formula, system, functional, remark, ⁶⁷Zn C_Q [MHz]
amorphous Ga-Zn oxide (Ga:Zn = 1:5), "Zn atom (bonded to 4 O; 3.90 Å from the defect) at an O vacancy (charge +2; the missing O was bonded to 1 Ga and 3 Zn; nearest metals Zn at 2.3 Å, Zn at 2.4 Å, Zn at 2.5 Å, Ga at 3.1 Å and Zn at 3.4 Å)", HSE06 on r2SCAN geometries, such values missed their lab check; a learned potential made the glass; includes a lasting rearrangement of the glass, 17.3
amorphous In-Ga-Zn oxide (In:Ga:Zn = 2:1:3), "Zn atom (bonded to 4 O; 2.70 Å from the defect) at an O vacancy holding two H (charge 0; as two H on metals; the missing O was bonded to 2 In and 2 Zn; nearest metals In at 2.2 Å, In at 2.2 Å, Zn at 2.4 Å, Zn at 3.1 Å and Zn at 3.1 Å)", HSE06 on r2SCAN geometries, such values missed their lab check; a learned potential made the glass, 15.6